- RbGe₄Nb₁₆Te₁₆ (Pm): r2SCAN+rVV10 formation energy from the elements -0.63 eV atom⁻¹
- Sc3RhS6 (C2/c): r2SCAN+rVV10 formation energy from the elements -1.78 eV atom⁻¹
- GaCo₃₅ScY₁₁B₂₄ (Cm): r²SCAN formation energy from the elements -0.39 eV atom⁻¹
- Cu₂IrRhB₂ (Cc): r²SCAN formation energy from the elements -0.23 eV atom⁻¹
- Zn₃B₂O₆ (Pnnm): r2SCAN+rVV10 formation energy from the elements -2.08 eV atom⁻¹
- TaW3 (C2/m): r²SCAN formation energy from the elements -0.10 eV atom⁻¹
- Ti2Be17 (R-3m): r2SCAN+rVV10 formation energy from the elements -0.21 eV atom⁻¹
- Ga₂ZnNi₉ (P4/mmm): r²SCAN formation energy from the elements -0.22 eV atom⁻¹
- ScSmS₃ (Pnma): r²SCAN formation energy from the elements -2.32 eV atom⁻¹
- Mo₃LiO₂N₂ (P2₁/m): r²SCAN formation energy from the elements -1.30 eV atom⁻¹
- V₂LiSbOF₁₄ (Cc): r2SCAN+U+rVV10 formation energy from the elements -2.70 eV atom⁻¹
- K2MgSi (P63/mmc): r²SCAN formation energy from the elements 0.03 eV atom⁻¹
- Ta₇BiSr₁₂O₃₂ (P1): HSE formation energy from the elements -2.92 eV atom⁻¹
- GaYTe (P-3m1): r2SCAN+rVV10 formation energy from the elements -1.01 eV atom⁻¹
- V₄MgO₈ (Imm2): HSE formation energy from the elements -2.66 eV atom⁻¹
- CsY2Au6 (P6/mmm): r²SCAN formation energy from the elements -0.68 eV atom⁻¹
- CuTbSi (P6₃/mmc): r²SCAN formation energy from the elements -0.74 eV atom⁻¹
- Li2Mg6HfW3O18 (P3): r2SCAN+U formation energy from the elements -2.77 eV atom⁻¹
- Hf₂₃N₂₄ (R-3m): r2SCAN+rVV10 formation energy from the elements -1.97 eV atom⁻¹
- ZrSiTe (P4/nmm): r²SCAN formation energy from the elements -0.90 eV atom⁻¹
- Ga₆Ag₅O₁₂ (Pmmn): r²SCAN formation energy from the elements -1.42 eV atom⁻¹
- Sn₈Au₇IrMg₈ (F-43m): r²SCAN formation energy from the elements -0.47 eV atom⁻¹
- Ga₂₅K₉As₂₀ (P-43m): r2SCAN+rVV10 formation energy from the elements -0.43 eV atom⁻¹
- Pd₂Ag₂O₇ (Fd-3m): r²SCAN formation energy from the elements -0.25 eV atom⁻¹
- Y3O3(OH)Se (C2): optB86b-vdW formation energy from the elements -3.05 eV atom⁻¹
- SnMg₁₆Si₇O₃₂ (Cm): r2SCAN0 formation energy from the elements -2.96 eV atom⁻¹
- Zr₂SeS₃ (R-3m): r2SCAN+rVV10 formation energy from the elements -1.73 eV atom⁻¹
- quartz-type BPO4 (P3121): r²SCAN formation energy from the elements -2.45 eV atom⁻¹
- MoSi63 (P-43m): r²SCAN formation energy from the elements 0.04 eV atom⁻¹
- Ta₃Hf (Fm-3m): r2SCAN+rVV10 formation energy from the elements 0.11 eV atom⁻¹
- Cs₈N₂₂O₂ (Pmm2): r²SCAN formation energy from the elements -0.29 eV atom⁻¹
- IrSr₂LiO₆ (P1): r²SCAN formation energy from the elements -1.85 eV atom⁻¹